crystal; case; method; Ru 3d5/2 core-electron binding energy (CEBE) from EF on a scale anchored to one measured line [eV]; Ru 3d5/2 relative binding energy (substrate line set to zero) [eV]
(2×2)-O/Ru(0001) (0.25 ML, hcp hollow); "surface Ru atom (bonded to 9 Ru, and to N of the adsorbate; 1.2 Å below the adsorbate-free surface's top heavy atom) beside adsorbed atomic N, adsorbed at a surface density of 0.99 × 10¹⁴ per cm²"; PBEsol ΔSCF on r2SCAN+rVV10 geometries; 279.91; -0.08